First-principles data

Q: What does HSE06 hybrid DFT give for a Ga vacancy near the interface of pseudomorphic Al0.25Ga0.75N on GaN(0001) (4.2 Å into the Al0.25Ga0.75N from interface 1, the Ga face, (0001), of GaN against Al0.25Ga0.75N, at a site bonded to 4 N) (remark: one site in one model; this method missed its lab check)?
A: The Fermi-contact term A<sub>iso</sub> for N-14, atom of highest spin density, q = -2 is 35.0 MHz.

Task: estimate the r2SCAN meta-GGA result for an In atom (bonded to 5 O at 2.04 to 2.32 Å) in amorphous In-Ga oxide (In:Ga = 1:1) (defect-free, quenched sample 7) (remark: such values missed their lab check, which had only other elements; a learned potential made the glass).
Answer: ¹¹⁵In NQCC (C_Q) -412 MHz and η (EFG) 0.58

Q: What does r2SCAN meta-GGA give for the bound Ar–vacancy pair, with the vacancy on the Ni site, in Ni<sub>2</sub>Si (Pnma) (energetically preferred Ni site, 10 Ni and 6 Si in the coordination shell of Ar)?
A: The Bader charge on Ar is -0.21 e and the Bader atomic volume of argon is 13.3 Å^3.

Task: estimate the binary-encounter-Bethe (BEB) theory on Hartree-Fock orbitals with an ωB97M-V threshold result for gaseous PdMe2(PMe3) (name: dimethyl(trimethylphosphine)palladium) (remark: not checked against measurements).
Answer: total electron-impact ionization cross section Q<sub>ion</sub>(50 eV) 23.0 Å², total electron-impact ionization cross section Q<sub>ion</sub>(70 eV) 24.2 Å², total electron-impact ionization cross section Q<sub>ion</sub>(100 eV) 23.6 Å², total electron-impact ionization cross section Q<sub>ion</sub>(200 eV) 18.8 Å², total electron-impact ionization cross section Q<sub>ion</sub>(500 eV) 11.1 Å² and total electron-impact ionization cross section Q<sub>ion</sub>(1000 eV) 6.72 Å²

Q: What does r²SCAN molecular dynamics give for a struck P lattice atom in GaP (F-43m) (E<sub>PKA</sub> = 42.8 eV, one run, T = 0 K, 144 atoms, CN = 4 (Ga), initial velocity along [0.32 -0.48 1], 26° off the PKA→bonded neighbor vector, impact parameter b = 1.0 Å to Ga 2.1 Å ahead)?
A: The number of Ga lattice sites left unoccupied is 1, the number of P lattice sites left unoccupied is 0.00, the number of surviving interstitials, off-site atoms and antisites is 1, the like-atom replacement count is 2 and the final PKA displacement is 6.7 Å.

Task: estimate the PBE0-D3(BJ)/SMD//B3LYP-D4 result for the aqueous reaction of HF with GeF<sub>3</sub>-NHGe(OH)<sub>3</sub> (a model cluster for the oxidised surface of germanium nitride) that breaks the Ge–N bond (associative attack at 1 molar etchant, with 3 more water molecules included explicitly) (remark: this method missed its lab check).
Answer: Gibbs free energy of activation ΔG‡ at 25 °C for the greatest climb from the reactants or any previously reached minimum (whether or not on the path) 51.3 kJ mol⁻¹ and common logarithm of the transition-state theory (TST) rate per bond per second in 1 molar etchant at 25 °C 3.8

Q: What does ωB97M-V//r²SCAN+rVV10 give for the ligand transfer F* + SiI(CH3)3 → I* + SiF(CH3)3, which hands I to a top Li atom (originally bonded to 5 F) on LiF (100) (simulation cell with a 1.18 nm² cross-section parallel to the surface) (remark: r2SCAN+rVV10 missed its lab check on barriers)?
A: The energy barrier from the adsorbed state is 1.33 eV, the transition-state energy relative to the separated reactants is 0.97 eV and the reverse barrier from the adsorbed products is 0.94 eV.

Task: estimate the RPBE result for diffusive transport of germanium along the Ir(111)/TiN(111) coincidence interface (TiN terminated by Ti) (16:13 heterointerface supercell, azimuthal angle 13.9°, misfit strain of 0.8% and 0.8% accommodated in TiN) (remark: the same calculation in r2SCAN missed its lab check; an idealized interface; metastable, as the host can rebuild around the defect).
Answer: activation energy Q for diffusion parallel to [-101], incl. any defect formation 3.17 eV, activation energy Q for diffusion parallel to [1-21], incl. any defect formation 3.17 eV, activation energy in the easiest direction minus the bulk value -0.14 eV and Q<sub>gb</sub> − Q<sub>v</sub> + E<sub>seg</sub> (minimum over directions, E<sub>seg</sub> < 0 for segregation) -0.38 eV

Q: What does HISS give for a regular C-O bond near the interface of SiO2 on 4H-SiC(1-100) (0.4 Å into the amorphous SiO2 from interface 1, total charge 0, reaction: C-O + H2O → C-OH + H-O) (remark: one path at one site in one model; may include a change elsewhere in the stack; the reactants have a lower arrangement; not checked against measurements)?
A: The initial-state energy relative to the isolated neutral site and gas-phase H<sub>2</sub>O is 0.56 eV.

Task: estimate the PBEsol on r²SCAN+rVV10 geometries result for La on the Zr sublattice paired with a missing O atom at the 180° ferroelectric domain wall on (010) in polar orthorhombic (Pca2₁) ZrO<sub>2</sub> (tetragonal order retained and polar layers in registry across the DW, defect charge +1, sites (0, 0, 0) and (0.25, -0.25, -0.25) of the nonpolar reference cell, O site coordination 3, 1 pair/54 Å² of DW, DW propagation by intra-tetrahedral O displacement) (remark: not checked against measurements).
Answer: domain-wall motion barrier without the defect, for the same wall area 0.098 eV

Q: What does RPBE//rev-vdW-DF2 give for NiCl<sub>2</sub>* dissociation to NiCl* and Cl* on the Al/Ni-terminated NiAl(110) surface at a preadsorbed CH<sub>3</sub> coverage of 7.5 nm⁻² (0.94 nm² of surface per periodic cell) (remark: the layer rearranges into a higher form than its reference, and a lower one may exist; the layer has a lower arrangement that the search missed; the saddle has no imaginary mode on a rigid slab; the barrier may be too low, as DFT didn't follow the whole path)?
A: The activation energy (E<sub>a</sub>) relative to the adsorbed reactant state is 0.38 eV.

Q: What does r²SCAN on HSE06 geometries give for the lanthanum–copper complex (La<sub>Hf</sub>–Cu<sub>i</sub>) in monoclinic HfO<sub>2</sub> (P2<sub>1</sub>/c) (charge +1, spin 1/2, about C1 symmetry, nucleus: O with 1 Cu at 1.91 Å, 2 Hf at 2.06 to 2.17 Å and 1 La at 2.34 Å, 1.91 Å from the atom with the most spin) (remark: in a test radical the isotropic part was over 25% off the all-electron value)?
A: The ¹⁷O Fermi contact term is -42.3 MHz and the ¹⁷O anisotropic hfi parameter (A∥ − a)/2 is -17.7 MHz.

Task: estimate the rev-vdW-DF2 result for SiOC(CH<sub>3</sub>)(CHC(CH<sub>3</sub>)(O)) on the (100) surface of rhodium.
Answer: net Bader charge of the adsorbate 0.28 e, work function shift on adsorption at 1 adsorbate per 1.16 nm² -0.59 eV and highest harmonic vibrational frequency of the adsorbate 3066 cm⁻¹

Q: What does HSE06 hybrid DFT give for a tungsten atom occupying a silicon lattice site (W<sub>Si</sub>) in 3C-SiC (3C polytype, charge +1, spin 1/2, about D2d symmetry, nucleus: W with 4 C at 1.99 Å, part of the defect and with the most spin) (remark: transition-metal guests' couplings missed their lab check; much of the isotropic part may be the PAW potential's error; the PAW potential made test molecules' isotropic parts too large; the orbital term is left out, and may be large; the isotropic part lacks core polarization; in a test radical the isotropic part was over 25% off the all-electron value)?
A: The ¹⁸³W A-tensor principal component with the smallest absolute value is -64.8 MHz, the ¹⁸³W A-tensor principal component with the second-largest absolute value is -64.8 MHz and the A(¹⁸³W) principal value (largest in magnitude) is -143 MHz.

Q: What does r²SCAN+rVV10 give for a free-standing (100) film of 4 cation layers cut from polar orthorhombic (Pca21) Hf0.5Zr0.5O2 (polar axis c, Hf and Zr in alternate planes, with 2 × (O replaced by 2 F) on each face per 26 Å² cell) (remark: not checked against measurements; the bare film is only metastable)?
A: The E<sub>sub</sub> per substitution of 2 F for one O on the pristine slab, using HF and producing H<sub>2</sub>O (negative when energetically favoured) is -2.323 eV and the change in ionization potential relative to the bare film (from the bulk VBM, averaged over both surfaces) is 1.62 eV.

Q: What does B2GP-PLYP-D3(BJ)//ωB97X-D3(BJ) give for gaseous SnCl3(hfac) (name: trichloro(hexafluoroacetylacetonato)tin) (remark: not checked against measurements)?
A: The vertical ionization energy is 10.79 eV, the adiabatic IE is 10.04 eV, the E(neutral) − E(anion) with both at the neutral equilibrium geometry is 2.06 eV, the AEA is 2.79 eV and the first VDE of the corresponding monoanion is 3.37 eV.